We ran LAK on r2SCAN geometries on a Ga atom (bonded to 5 O; 3.66 Å from the defect) at interstitial H (charge +1; as a hydroxyl; nearest metals Ga at 2.4 Å, In at 2.6 Å, In at 2.7 Å, In at 3.0 Å and Ga at 3.1 Å) in amorphous In-Ga-O with In:Ga = 1:2 (remark: such values missed their lab check; a learned potential made the glass) and found that its quadrupole coupling C_Q of ⁷¹Ga is 23.2 MHz.
We ran r2SCAN meta-GGA on a Ga atom (bonded to 4 O; 3.52 Å from the defect) at an O vacancy holding one H (charge +1; as H on metal; the missing O was bonded to 1 Ga and 2 Zn; nearest metals Ga at 1.9 Å, Zn at 1.9 Å, Zn at 2.5 Å, Ga at 3.3 Å and Zn at 3.4 Å) in amorphous InGaZnO_x (In/Ga/Zn molar ratio 1/1/2) (remark: such values missed their lab check; a learned potential made the glass) and found that its quadrupole coupling C_Q of ⁷¹Ga is -20.7 MHz and its field-gradient asymmetry η is 0.46.
We ran LAK on r2SCAN geometries on a Ga atom (neighbours O at 1.89, 1.91, 1.94 and 2.01 Å; H at 1.64 Å; nearest metal Zn at 2.91 Å; 1.64 Å from the defect) at an O vacancy holding one H (charge -1; as H on metal; the missing O was bonded to 3 Ga; nearest metals Ga at 1.5 Å, Ga at 2.0 Å, Zn at 2.7 Å, Ga at 2.8 Å and Zn at 3.4 Å) in amorphous Ga-Zn-O with Ga:Zn = 2:1 (remark: such values missed their lab check; a learned potential made the glass; metals trap two of the electrons) and found that its quadrupole coupling C_Q of ⁷¹Ga is -14.1 MHz and its field-gradient asymmetry η is 0.54.
We ran r2SCAN with semicore states on a Ga atom (bonded to 4 O at 1.82 to 1.94 Å) in amorphous Ga2O3 (defect-free, quenched sample 7) (remark: such values missed their lab check; a learned potential made the glass) and found that its quadrupole coupling C_Q of ⁷¹Ga is 16.4 MHz.
We ran LAK on r2SCAN geometries on a Ga atom (bonded to 4 O; 3.07 Å from the defect) at an O vacancy (charge 0; the missing O was bonded to 4 Ga; nearest metals Ga at 1.9 Å, Ga at 1.9 Å, Ga at 2.4 Å, Ga at 2.8 Å and Ga at 3.1 Å) in amorphous In-Ga-O with In:Ga = 1:5 (remark: such values missed their lab check; a learned potential made the glass; includes a lasting rearrangement of the glass; the sign means little, as η is near 1) and found that its quadrupole coupling C_Q of ⁷¹Ga is 19.6 MHz.
When a Ga atom (bonded to 4 O; 3.88 Å from the defect) at an O vacancy holding one H (charge +1; as H on metal; the missing O was bonded to 3 Ga and 1 Zn; nearest metals Ga at 1.7 Å, Ga at 2.1 Å, Ga at 2.3 Å, Zn at 2.8 Å and Ga at 3.5 Å) in amorphous Ga-Zn-O with Ga:Zn = 5:1 is calculated with HSE06 on r2SCAN geometries (remark: such values missed their lab check; a learned potential made the glass), the quadrupole coupling C_Q of ⁷¹Ga is 22.0 MHz.
We ran r2SCAN meta-GGA on a Ga atom (with a share of the trapped electrons; neighbours O at 1.85, 1.85 and 1.94 Å; nearest metal Ga at 2.46 Å; 1.43 Å from the defect) at an O vacancy with one H 2.2 Å away (charge -1; as H on metal; the missing O was bonded to 2 Ga and 2 Zn; the metals nearest to the vacant site are Ga at 1.4 Å, Ga at 1.6 Å, Zn at 2.1 Å, Zn at 2.6 Å and Zn at 2.7 Å) in amorphous Ga-Zn-O with Ga:Zn = 1:1 (remark: such values missed their lab check; a learned potential made the glass; metals trap two of the electrons; the sign means little, as η is near 1) and found that its quadrupole coupling C_Q of ⁷¹Ga is 16.2 MHz and its field-gradient asymmetry η is 0.84.
We ran r2SCAN meta-GGA on a Ga atom (bonded to 4 O; 2.72 Å from the defect) at interstitial H (charge -1; as a hydroxyl; nearest metals Zn at 2.5 Å, Zn at 2.6 Å, Ga at 2.7 Å, Zn at 2.7 Å and Ga at 2.7 Å) in amorphous Ga-Zn oxide (Ga:Zn = 1:2) (remark: such values missed their lab check; a learned potential made the glass; metals trap two of the electrons, and in HSE06 such forms are almost never as stable as charge +1; includes a lasting rearrangement of the glass) and found that its quadrupole coupling C_Q of ⁷¹Ga is 18.9 MHz and its field-gradient asymmetry η is 0.79.
We ran r2SCAN meta-GGA on a Ga atom (bonded to 4 O; 3.95 Å from the defect) at interstitial H (charge +1; as a hydroxyl; nearest metals Zn at 2.5 Å, Zn at 2.5 Å, Zn at 2.6 Å, Ga at 3.1 Å and In at 3.6 Å) in amorphous In-Ga-Zn oxide (In:Ga:Zn = 1:3:6) (remark: such values missed their lab check; a learned potential made the glass; includes a lasting rearrangement of the glass) and found that its quadrupole coupling C_Q of ⁷¹Ga is 15.3 MHz and its field-gradient asymmetry η is 0.17.
We ran LAK on r2SCAN geometries on a Ga atom (bonded to 5 O; 3.75 Å from the defect) at an O vacancy with one H 4.3 Å away (charge -1; as H on metal; the missing O was bonded to 1 In and 2 Ga; the metals nearest to the vacant site are Ga at 1.6 Å, Ga at 1.7 Å, In at 1.8 Å, Ga at 2.7 Å and Ga at 4.2 Å) in amorphous In-Ga-O with In:Ga = 1:1 (remark: such values missed their lab check; a learned potential made the glass; metals trap two of the electrons, and in HSE06 such forms are almost never as stable as charge +1) and found that its quadrupole coupling C_Q of ⁷¹Ga is 13.2 MHz.
We ran LAK on r2SCAN geometries on a Ga atom (bonded to 4 O at 1.82 to 1.88 Å) (the lower in coupling of 2 such) in amorphous InGaZnO_x (In/Ga/Zn molar ratio 2/3/1) (defect-free, quenched sample 8) (remark: such values missed their lab check; a learned potential made the glass) and found that its quadrupole coupling C_Q of ⁷¹Ga is -15.5 MHz.
When a Ga atom (bonded to 4 O; 3.26 Å from the defect) at interstitial H (charge +1; as a hydroxyl; nearest metals Zn at 2.4 Å, Ga at 2.6 Å, In at 2.7 Å, Ga at 2.9 Å and Ga at 3.3 Å) in amorphous In-Ga-Zn oxide (In:Ga:Zn = 1:4:1) is calculated with HSE06 on r2SCAN geometries (remark: such values missed their lab check; a learned potential made the glass), the quadrupole coupling C_Q of ⁷¹Ga is -13.2 MHz.
When a Ga atom (bonded to 4 O; 3.98 Å from the defect) at an O vacancy holding one H (charge +1; as H on metal; the missing O was bonded to 1 In, 2 Ga and 1 Zn; nearest metals Ga at 1.9 Å, In at 2.4 Å, Zn at 2.5 Å, Ga at 2.6 Å and Ga at 3.5 Å) in amorphous InGaZnO_x (In/Ga/Zn molar ratio 3/2/1) is calculated with r2SCAN meta-GGA (remark: such values missed their lab check; a learned potential made the glass), the quadrupole coupling C_Q of ⁷¹Ga is 13.2 MHz and the field-gradient asymmetry η is 0.69.
We ran r2SCAN with semicore states on a Ga atom (bonded to 4 O at 1.80 to 1.94 Å) in amorphous InGaZnO_x (In/Ga/Zn molar ratio 1/2/1) (defect-free, quenched sample 8) (remark: such values missed their lab check; a learned potential made the glass) and found that its quadrupole coupling C_Q of ⁷¹Ga is 18.5 MHz.
We ran HSE06 on r2SCAN geometries on a Ga atom (bonded to 4 O; 3.85 Å from the defect) at interstitial H (charge +1; as a hydroxyl; nearest metals Zn at 2.4 Å, In at 2.5 Å, Zn at 2.6 Å, Ga at 2.8 Å and Zn at 3.5 Å) in amorphous InGaZnO_x (In/Ga/Zn molar ratio 1/3/2) (remark: such values missed their lab check; a learned potential made the glass) and found that its quadrupole coupling C_Q of ⁷¹Ga is 21.2 MHz.
We ran HSE06 on r2SCAN geometries on a Ga atom (bonded to 4 O; 3.82 Å from the defect) at an O vacancy holding one H (charge +1; as H on metal; the missing O was bonded to 1 In and 2 Zn; nearest metals Zn at 1.8 Å, In at 2.0 Å, Zn at 2.6 Å, Zn at 3.4 Å and Zn at 3.4 Å) in amorphous InGaZnO_x (In/Ga/Zn molar ratio 2/1/3) (remark: such values missed their lab check; a learned potential made the glass) and found that its quadrupole coupling C_Q of ⁷¹Ga is -12.3 MHz.
We ran HSE06 on r2SCAN geometries on a Ga atom (bonded to 4 O; 3.19 Å from the defect) at an O vacancy holding one H (charge -1; as H on metal; the missing O was bonded to 1 In, 1 Ga and 1 Zn; nearest metals Ga at 1.6 Å, In at 1.9 Å, Zn at 1.9 Å, Ga at 3.2 Å and In at 3.5 Å) in amorphous InGaZnO4 (cooled at 3 K/ps) (remark: such values missed their lab check; a learned potential made the glass; metals trap two of the electrons, and in HSE06 such forms are almost never as stable as charge +1; includes a lasting rearrangement of the glass) and found that its quadrupole coupling C_Q of ⁷¹Ga is 16.6 MHz.